DFT results

We ran r2SCAN on a (001) slab of tetragonal AcRu$_2$Ge$_2$ (space group No. 129) (terminated at a different atomic plane) and found that its surface formation energy is 1.4 J/m².

We ran r2SCAN+rVV10 on monoclinic Cs$_2$LaNdSe$_4$ (space group No. 10) and found that its atomic volume is 35 Å³ per atom.

We ran RPBE on a (001) slab of tetragonal YCo$_4$B$_4$ (space group No. 137) and found that its H adsorption energy (RPBE) is -0.81 eV, its S adsorption energy (RPBE) is -2.78 eV and its difference in energy of adsorption (H minus S) at the GGA-RPBE level is 1.97 eV.

When α-NaFeO2-type SrHfN$_2$ is calculated with r2SCAN+rVV10, the mass per unit volume is 8.63 g/cm³, the formation energy ΔE$_{cp}$ relative to the most competing phases is 5 meV per atom and the E$_{coh}$ is 6.23 eV atom⁻¹.

When Cs5BaPd9Se12 (space group Cmme) is calculated with r2SCAN, the mass per unit volume is 5.76 g/cm³, the formation energy ΔE$_{cp}$ relative to the most competing phases is 34 meV per atom, the E$_{coh}$ is 3.59 eV atom⁻¹ and the DOS at the Fermi level is 0.19 per eV per atom.

We ran r2SCAN on rhombohedral Rb$_3$CaIO$_6$ (space group No. 167) and found that its compression modulus is 45 GPa.

We ran r2SCAN on Sr6GeSiN6 (space group R-3) (no spin) and found that its theoretical E$_g$ (direct) is 0.50 eV.

We ran r2SCAN on rhombohedral RbNbO$_3$ (space group No. 160) and found that its mass per unit volume is 5.48 g/cm³, its formation energy ΔE$_{cp}$ relative to the most competing phases is 28 meV per atom and its E$_{coh}$ is 5.84 eV atom⁻¹.

When cubic Ba$_2$AuBi (space group No. 225) is calculated with r2SCAN, the ε$_∞$ (r2SCAN) is 17.37.

When Li2MoTe2 (space group R-3c) is calculated with HSE06, the theoretical E$_g$ (direct) is 1.98 eV.

When triclinic Ba$_{23}$PbMo$_8$O$_{48}$ (space group No. 1) is calculated with r2SCANh, the heat of formation is -2.7 eV atom⁻¹.

When Sc5O6 (space group C2/m) is calculated with r2SCAN, the shear modulus G is 106 GPa and the modulus of elasticity in tension is 262 GPa.